DFT results

compound  space group  case  method  remark  result
hexagonal Sn2FeHf6  P-62m  -  PET-OMat-S (machine-learned potential)  -  E_f -0.3 eV/atom
monoclinic Ga5InP2As4  Pm  -  PET-OMat-S (machine-learned potential)  -  volume per atom 24 Å3/atom
tetragonal NiRh2MgC  P4/mmm  Ag-on-Rh substitution, 1 in 12  PET-OMat-S (machine-learned potential)  -  ΔE_sub 1.5 eV
AuGeTe4  -  (100)-oriented slab, about 10 Å thick (on the ordered crystal's own axes), with S for the outermost Te  HSE06  -  computed VBM–CBM gap 0.0 eV
tetragonal Al4Ni2PtCo  P4mm  (110) slab, 6.1 Å film  r2SCAN  -  average nearest-neighbor distance 2.466 angstrom; distance between the top and bottom atomic planes of the slab 4.438 angstrom; shortest interatomic distance 2.372 angstrom
hexagonal In3Mg4  P6_3/m  Si-on-In substitution, 5.56% Si  PBEsol  -  average DOS within approximately ±0.4 eV of the Fermi level 0.411 states/eV per atom
orthorhombic Ru2Cr  Pnma  (100) slab, 7.7 Å film  TM  -  computed VBM–CBM gap 0.0 eV
monoclinic GaAuY4O  P2_1/m  neutral missing Y atom (next to 1 Au and 1 O), 28-atom cell, from the pure elements  vdW-DF-C09  doubtful: it includes the strain energy of another functional's geometry  defect formation energy 3.3 eV